DFT results

At the HSE06 level, Cr at an interstitial site (Cr$_\text{i}$) in diamond-cubic Ge (at the measured lattice, charge +1, spin 5/2, about Td symmetry, nucleus: Cr with 10 Ge at 2.57 to 2.86 Å, part of the defect and with the most spin) (remark: not checked against measurements) shows a C$_{Q}$(⁵³Cr) of 0.00 MHz.